Simulation summary

Be2 Ge2 Zr3 (Immm) was studied in r2SCAN, where its mean atomic volume equals 16 Å³ per atom.
HfMo2O8 (P-3m1) was studied in r2SCAN, where its mean atomic volume equals 17 Å³ per atom.